DFT results

crystal	space group	case	functional	remark	result
tetragonal Mg2Pt9Ni	P4/mmm	neutral Pt-on-Mg antisite defect, 48-atom cell	r2SCAN	-	DOS within ~0.4 eV of E_F 0.890 states/eV per atom; spin polarisation near the Fermi level -14.07 %; maximum site-projected spin moment 1.013 Bohr magnetons
AgCu3	R-3m	-	EAM (force field)	-	volume per atom 13.4 Å³/atom
tetragonal Hf2Ti4In2C	I4/mmm	-	LDA	-	DOS within ~0.2 eV of E_F 1.113 states/eV per atom
δ-Pd2Al3	-	-	mBEEF	-	DOS within ~0.4 eV of E_F 0.233 states/eV per atom
TaMo2Si6	C2/m	(110) surface, 8.5 Å film	HSE06	-	DOS within ~0.2 eV of E_F 0.275 states/eV per atom
rhombohedral InAl3P3Sb(11-20)	R3m	8.1 Å film	PBEsol	-	specific surface energy 0.69 J/m²
TiNiAl2	Cmcm	-	MACE-MPA-0 (machine-learned potential)	-	enthalpy of formation -0.50 eV atom⁻¹
cubic MnNi3S4	P-43m	Mn-site Ag, 1 in 4	r2SCAN	doubtful	a-axis lattice constant 5.131 angstrom; average nearest-neighbor distance at the 4-coordinate dopant site 2.440 angstrom; change in average atomic volume 1.411 %